Si dopant on the P sublattice at the In-core Lomer dislocation (pure edge) in InP (indium phosphide) (F-43m) (Burgers vector 1/2⟨110⟩, line along ⟨110⟩, glide plane (001), core structure: 5/7 ring, one defect per 16.7 Å of line) was studied in HSE06 on r²SCAN geometries (remark: not checked against measurements; includes the potential of a charged line, which depends on the cell; the crystal between the cell's cores is strongly sheared), where its charge transition level ε(+1/-1) at the dislocation core, relative to the bulk VBM equals 0.77 eV. Within DFT (r2SCAN), Si-site Cu at an a-type TED in SiC (silicon carbide) (P6₃mc) (4H polytype, Burgers vector 1/3⟨11-20⟩, line along [0001], glide plane (1-100), lowest core structure found, one defect per 10.1 Å of line) (remark: not checked against measurements) is found to have a charge transition level ε(0/-1) at the dislocation core, relative to the bulk VBM of 0.88 eV, a charge transition level ε(+1/0) in the bulk, relative to the VBM of 0.01 eV, a charge transition level ε(0/-1) in the bulk, relative to the VBM of 0.99 eV, a charge transition level ε(-1/-2) in the bulk, relative to the VBM of 1.63 eV and a charge transition level ε(-2/-3) in the bulk, relative to the VBM of 2.32 eV. Undissociated screw dislocation with interstitial Ru at its core, in Si (silicon) (Fd-3m) (Burgers vector 1/2⟨110⟩, line along ⟨110⟩, core structure: glide set, reconstructed with a double period, one defect per 15.4 Å of line) was studied in DFT (r2SCAN) (remark: not checked against measurements), where its charge transition level ε(0/-1) in the bulk, relative to the VBM equals 0.77 eV. Within DFT (r2SCAN), interstitial Cu at the Al core of the perfect 60° dislocation in AlAs (F-43m) (Burgers vector 1/2⟨110⟩, line along ⟨110⟩, glide plane (111), core structure: glide set, with a 5/7 ring and a single period, one defect per 16.1 Å of line) (remark: not checked against measurements; includes the potential of a charged line, which depends on the cell) is found to have a charge transition level ε(+1/0) at the dislocation core, relative to the bulk VBM of 0.62 eV and a charge transition level ε(0/-1) at the dislocation core, relative to the bulk VBM of 0.79 eV. Within DFT (r2SCAN), the As vacancy at the undissociated screw dislocation in GaAs (gallium arsenide) (F-43m) (Burgers vector 1/2⟨110⟩, line along ⟨110⟩, core structure: glide set, reconstructed with a double period, one defect per 16.0 Å of line) (remark: not checked against measurements) is found to have a charge transition level ε(+1/-1) at the dislocation core, relative to the bulk VBM of 0.28 eV, a charge transition level ε(+1/-1) in the bulk, relative to the VBM of 0.57 eV and a charge transition level ε(-1/-3) in the bulk, relative to the VBM of 0.81 eV. Ni_Ga at the P core of the 90° Shockley partial dislocation in GaP (gallium phosphide) (F-43m) (Burgers vector 1/6⟨112⟩, line along ⟨110⟩, glide plane (111), core structure: glide set, with the double-period reconstruction, one defect per 15.4 Å of line) was studied in DFT (r2SCAN) (remark: not checked against measurements), where its charge transition level ε(0/-1) in the bulk, relative to the VBM equals 0.47 eV and its charge transition level ε(-1/-2) in the bulk, relative to the VBM equals 1.31 eV. C_i at the 30° Shockley partial in C (carbon) (Fd-3m) (Burgers vector 1/6⟨112⟩, line along ⟨110⟩, glide plane (111), core structure: glide set, with its core atoms paired along the line, one defect per 10.1 Å of line) was studied in HSE06 on r²SCAN geometries (remark: not checked against measurements), where its charge transition level ε(0/-1) in the bulk, relative to the VBM equals 4.22 eV. Within DFT (r2SCAN), Zn interstitial at the Al-core 30° Shockley partial dislocation in AlP (aluminum phosphide) (F-43m) (Burgers vector 1/6⟨112⟩, line along ⟨110⟩, glide plane (111), core structure: glide set, with its core atoms paired along the line, one defect per 15.5 Å of line) (remark: not checked against measurements) is found to have a charge transition level ε(+2/0) in the bulk, relative to the VBM of 1.44 eV.